DFT results

Formula; Symmetry; Case; Functional; Remark; Result
Y2ScN3; P-3m1; Zr on Y's site; HSE06; further charges may be stable; "trap level E_t − E_v (0/1+) 0.99 eV; trap depth E_c − E_t (0/1+) 0.00 eV"
(100)-oriented ordered InSb0.25As0.75 surface; No. 215; top layer half a plane of SbAs, then 2 In; r2SCAN+rVV10; -; "Δz of surface Sb (positive away from the slab center) 0.17 angstrom; Δz of surface As (positive away from the slab center) -0.04 angstrom"
Sc0.369Y0.631N; Fm-3m; random alloy; HSE06; -; calculated energy band gap 1.06 eV
(100)-oriented half-Heusler ThPtSn surface; -; top layer half a plane of Pt, then ThSn; r²SCAN; -; "occupied surface-state energy relative to the VBM 0.55 eV; unoccupied surface-state depth (E_c − E_ss) 0.17 eV; scalar surface stress ½ Tr f (positive if tensile) 0.4 N/m"
(110)-oriented MgVN2 surface; No. 13; top layer N, then Mg; r²SCAN; -; sphere-integrated magnetic moment of the topmost vanadium atoms 0.55 μ_B
(0001)-oriented Y4RhIr2 surface; No. 166; top layer Y, then Ir; r²SCAN; -; surface energy per unit area 0.95 J/m2
(110)-oriented type-II clathrate CsNa2Si17 surface; -; top layer Si, then 3 Si; r²SCAN; -; E_vac − E_F 3.89 eV
Sb2SeS2; No. 62; Vac_Se; r2SCAN+rVV10 with HSE06 band edges; "further charges may be stable; By its imaginary polar vibration the perfect crystal would distort at 0 K, and these numbers are for the undistorted form"; "no-phonon line energy for electron trapping by the defect in charge state +2 0.41 eV; reorganization energy for electron capture by the q = +2 defect 0.47 eV; mean phonon energy of the q → q − 1 electron-capture transition with q = +2 12 meV; lower limit of the Huang-Rhys parameter for electron capture at q = +2 38.9; classical barrier for electron capture by multiphonon emission at a center of charge +2 0.00 eV"
(001)-oriented Ba4Zr3S10 surface; No. 139; top layer S, then Ba, from the bulk band edges; HSE06; -; E_vac − E_VBM 4.77 eV
(10-10)-oriented RbMgCl3 surface; No. 194; top layer half a plane of Rb2Cl2, then 2 Cl, from the bulk band edges; r2SCAN+rVV10; -; E_vac − E_VBM 6.82 eV
La3As2; No. 166; -; r2SCAN+rVV10; -; "exfoliation energy 79.8 meV/Å^2; exfoliation energy E_exf 257 meV/atom; monolayer density of states at the Fermi level 0.92 per eV per atom; monolayer WF 3.19 eV; layer thickness between outermost atomic planes 6.89 angstrom"
AgSbF6; No. 206; Vac_F, at the chemical potential limit most favorable to the defect; r2SCAN with HSE06 band edges; -; ΔH_f (E_F = E_VBM + E_g/2) 1.40 eV